[r2SCAN] KHf4Nb8C8Se8 (P3m1): modulus of rigidity (G) = 32 GPa, elastic modulus (E) = 80 GPa
[r2SCAN+U] LiLa7Ni8O32 (P1, No. 1): modulus of rigidity (G) = 40 GPa, elastic modulus (E) = 104 GPa
[r2SCAN+rVV10] CuIn31P31At (R3m): V/N = 25.6 Å3/atom
[r2SCAN] SnRh3Sc4 (Amm2, No. 38): volumetric mass density = 6.81 g/cm³, energy relative to competing phases = 141 meV per atom, energy of cohesion = 5.31 eV per atom, DOS at E_F = 0.41 per eV per atom